crystal	space group	case	functional	remark	result
Ru2CuAl4	R-3m	-	GAM	-	formation energy from the elements -0.4 eV/atom
Zr3Ni2Cu	P4/mmm	-	r2SCAN meta-GGA	-	calculated band-gap energy 0.0 eV
Sr3Ge2O7	I4/mmm	+3% uniaxial strain along [110]	DFT (PBEsol)	-	hole eff. mass (directional harmonic avg.) 1.383 m_e; strain energy E_s 7.670 meV atom⁻¹; uniaxial tensile stress (negative in compression) 6.835 GPa
Cs2GeClBr3	Immm, No. 71	-	DFT (PBEsol)	-	electron effective mass m* 0.17 m_e
bismuth oxyfluoride	R-3m, No. 166	sheared by +4.5% between the [1-100] and [0001] axes	rVV10	-	electron effective mass m* 0.51 m_e
Ti5Pt	Cmmm, No. 65	-	DFT (PBEsol)	-	average DOS within approximately ±0.2 eV of the Fermi level 1.296 states/eV per atom
ScMnAu2	P4/mmm, No. 123	fixed ScMnPt2 cell	DFT (PBEsol)	doubtful	MCA energy (positive for easy-axis anisotropy) -0.074 meV atom⁻¹; magnetocrystalline anisotropy constant K (K > 0 for an easy axis) -0.768 MJ/m³
Nb4Si4BiSb3	I4mm, No. 107	-	TM	-	average DOS within approximately ±0.4 eV of the Fermi level 0.241 states/eV per atom
CaFeIrGe2	C2, No. 5	-	PBEsol+DMFT	-	max. long-lived d moment (PM state) 1.642 μB; largest instantaneous d-electron local moment 2.239 μB; quasiparticle mass enhancement 1/Z 2.711
NbPtS2Se2	Pm, No. 6	under an applied pressure of 4 GPa	r2SCAN+D3(BJ)	-	relative change in volume ΔV/V_0 -8.556 %
HfRh4Cu2Si	P4/mmm	-	MACE-MPA-0 (machine-learned potential)	-	lowest Γ-point phonon frequency excluding acoustic modes (imaginary reported as negative) 109.2 cm^-1
WCo4Ga3	P4/mmm, No. 123	-	optB88-vdW	doubtful: it includes the strain energy of another functional's geometry	formation energy from the elements -0.2 eV/atom
ScPt2Si2	I4/mmm, No. 139	-	DFT (PBEsol)	-	average DOS within approximately ±0.2 eV of the Fermi level 0.547 states/eV per atom
Sn4TeS7	P3m1, No. 156	(0001)-plane biaxial strain: +3%	r2SCAN+rVV10	-	calculated band-gap energy 1.1 eV
Pb3Hg2S4Te	R3m	-	r2SCAN meta-GGA	-	formation energy from the elements -0.4 eV/atom
GeMg4O5	I4/mmm, No. 139	under an applied pressure of 20 GPa	r2SCAN meta-GGA	-	relative change in volume ΔV/V_0 -9.964 %
CaPt2ZnSn	P4/nmm, No. 129	-	r2SCAN meta-GGA	-	formation energy from the elements -0.8 eV/atom
Pb3SiO	Pm-3m	-	r2SCAN meta-GGA	-	V/N 24 Å^3/atom
Ti2Ru	P-3m1, No. 164	-	r2SCAN meta-GGA	-	V/N 15 Å^3/atom
Li2LaNi	Cmcm, No. 63	-	PET-OMat-S (machine-learned potential)	doubtful: it relaxed to a cell whose proportions differ from the given one's by over 8%; without LO-TO splitting	top zone-centre optical mode 372 cm^-1
CuMo8	I4/mmm, No. 139	+0.5% uniaxial deformation along [110]	EAM (force field)	-	V/N 15 Å^3/atom
strontium stannate	P4/mbm, No. 127	-	HSE06+BSE	-	reflectivity at 589 nm 12.02 %; real refractive index (589 nm) 2.061
Sc6Al2O	Fm-3m, No. 225	-	vdW-DF2	-	lowest Γ-point phonon frequency excluding acoustic modes (imaginary reported as negative) 91.38 cm^-1
AgIn6Sb	P4/mmm, No. 123	-	MACE-MPA-0 (machine-learned potential)	doubtful: it relaxed to a cell whose proportions differ from the given one's by over 8%	Hill-averaged shear modulus G_H 4.44 GPa; aggregate Young's modulus Y (VRH) 12.83 GPa; C11 40.77 GPa; C12 36.58 GPa; C13 36.56 GPa; C33 43.72 GPa
Na4BaAs2	R-3m, No. 166	(10-10)-plane biaxial strain: +3%	DFT-LDA	-	calculated smallest direct gap 0.272 eV
ScCuOSe	R-3m, No. 166	-	DFT (PBEsol)	-	lowest Γ-point phonon frequency excluding acoustic modes (imaginary reported as negative) 99.59 cm^-1
Heusler TiFe2Ga	-	(001)-plane biaxial strain: -1.5%	r2SCAN meta-GGA	-	magnetization M 0.2 Bohr magnetons per atom
defect chalcopyrite cadmium aluminum selenide	-	(001)-plane biaxial strain: +0.8%	r2SCAN meta-GGA	doubtful	hole eff. mass (directional harmonic avg.) 1.191 m_e
Hf2TaSi2	P4/mbm, No. 127	-	WC	-	average DOS within approximately ±0.2 eV of the Fermi level 0.378 states/eV per atom
silver gallium sulfide	P3m1, No. 156	uniaxial [11-20] strain of +3%, laterally clamped	DFT (PBEsol)	doubtful: the cells may differ in a second way, such as a distortion that only some of them made, so their differences needn't come from the stated change	electron effective mass m* 0.32 m_e
Se3Te2	Cc, No. 9	(001)-plane biaxial strain: +2.4%	r2SCAN+D3(BJ)	-	electron effective mass m* 0.45 m_e
Co2LiSi	Fm-3m	on the lattice of Co2FeSi	PBEsol+SOC	-	calculated band-gap energy 0.0 eV